| Compound | Case | Functional | Remark | Result |
|---|---|---|---|---|
| O interstitial in amorphous In-Ga-Zn-O (In:Ga:Zn = 4:1:1) | at a site where it rests at charge 0 as a peroxide ion, with O bonded to In at 2.21 Å, In at 2.24 Å, and O bonded to In at 2.16 Å, In at 2.19 Å, In at 2.36 Å, Fermi level at the conduction band minimum, against ½O2 | r2SCAN | a learned potential made the glass; not checked against measurements, and a related check on crystals missed; a single hole may be bound too weakly; one site in one model; includes a lasting rearrangement of the glass | defect formation energy, q = -1 0.28 eV |
| AlF2/Ru(0001) | - | RPBE//rev-vdW-DF2 | the same calculation in rev-vdW-DF2 missed its lab check | ΔE_f (vs. Al(s), HF(g), H2(g)) -3.38 eV |
| N on O's site in amorphous In-Ga-Zn oxide (In:Ga:Zn = 4:2:3) | at an O site originally bonded to Ga at 1.83 Å, Zn at 2.03 Å, In at 2.18 Å, Fermi level at the conduction band minimum, against ½N2 and ½O2 | HSE06 | a learned potential made the glass; not checked against measurements, and a related check on crystals missed; one site in one model | defect formation energy, q = +1 5.06 eV; defect formation energy, q = -1 4.04 eV |
| CHC on Ir(111) with 3.9 preadsorbed O atoms per nm² | A = 1.03 nm² | r2SCAN+rVV10//rev-vdW-DF2 | the same calculation in rev-vdW-DF2 missed its lab check on clean surfaces | formation energy w.r.t. CH4(g) + H2(g) 2.97 eV; adsorption energy difference from the bare surface (positive if weaker) 0.36 eV |